{"compound": "Ir4Ni4Ge3Si5", "space_group": "Pm, no. 6", "method": "PET-OMat-S (machine-learned potential)", "volume per atom [Å³ per atom]": 14}
{"compound": "MgZn4O5", "space_group": "Cm, no. 8", "system": "-1.2% biaxial strain in the (100) plane", "method": "rigid-ion Morse (force field)", "volume per atom [Å³ per atom]": 12}
{"compound": "LiPb2C4", "space_group": "Amm2, no. 38", "method": "PET-OMAD-S (machine-learned potential)", "volume per atom [Å³ per atom]": 19}
{"compound": "YMn2O4", "space_group": "C2/c, no. 15", "method": "GGA-PBE", "remark": "not the ground state", "volume per atom [Å³ per atom]": 13}